First-principles data

According to PBEsol ΔSCF on r²SCAN geometries, a W atom (bonded to 1 H at 1.87 Å, 2 O at 2.03 to 2.08 Å and 6 W at 2.72 to 3.27 Å; bonded to the added H; in the electrode's outer plane that the polarization points away from) at interstitial H (0.9 Å outside the electrode's outer plane that the polarization points away from) in a stack of orthorhombic Hf0.5Zr0.5O2 between W(001) electrodes with 6.0 more O per nm² (remark: atoms' shifts narrowly missed their lab check; one small model of the interface; the stack has a lower, rebuilt form) has a core-level W 4f binding-energy shift (relative to the same atom without the defect) of 0.15 eV, an initial-state part of the W 4f shift (relative to the same atom without the defect) of 0.13 eV and a final-state (screening) part of the W 4f shift (relative to the same atom without the defect) of 0.02 eV.